DFT results

Task: estimate the LAK ΔSCF on r2SCAN geometries result for an In atom (with a share of the trapped electrons; neighbours O at 2.13, 2.15, 2.19 and 2.35 Å; nearest metal In at 3.10 Å; 1.92 Å from the defect) at an O vacancy (charge 0; the missing O was bonded to 2 In and 2 Zn; nearest metals In at 1.6 Å, In at 1.9 Å, Zn at 2.4 Å, Zn at 3.1 Å and Ga at 3.6 Å) in low-density a-InGaZnO₄ (ρ = 5.53 g/cm³) (remark: not checked against measurements; a learned potential made the glass).
Answer: ΔEB(In 3d) with respect to the pristine-film In average -0.19 eV